* SnSi₄C₅ (No. 160): PET-OMat-S+D3(BJ) (machine-learned potential) V/N 11.3 Å³ per atom
* Cu-Zn compound Cu₃Zn (No. 187): DFT (LDA) V/N 11.3 Å³ per atom
* Al₂SbAs (No. 115), Pb substitutional on Al, 1/16 substitution: PBE+D3 (remark: doubtful: it includes the strain energy of another functional's geometry) substitution energy 1.45 eV
* MgZn₃O₄ (magnesium zinc oxide) (No. 38), (010)-oriented surface, d_slab = 7.9 Å: DFT-PBE surface energy 2.53 J/m2
* WSSe (P3m1), neutral S-on-Se antisite (site 4 of 4), 36-atom cell, from the pure elements: DFT (LDA) (remark: doubtful: it includes the strain energy of another functional's geometry) formation energy -0.65 eV
* CdHgZnTe₃ (cadmium mercury zinc telluride) (No. 44), (100)-oriented surface, d_slab = 6.7 Å: DFT-PBEsol mean nearest-neighbour (NN) spacing 2.698 Å, slab thickness between the outermost nuclei 5.039 Å, minimum interatomic distance 2.594 Å
* Hf₃TiSe₈ (hafnium titanium selenide) (No. 12), two-dimensional crystal, 2-layer: PBE+D3(BJ) vertical height h between the lowest and highest atoms 9.298 Å, average interlayer spacing 6.066 Å
* PbSnSe₂Te (No. 160): optB86b-vdW (remark: doubtful: it includes the strain energy of another functional's geometry) E_form -0.28 eV atom⁻¹